Simulation summary

PBEsol gives AgAuTl2O4 (P-6m2) a calculated band gap of 0.0 eV.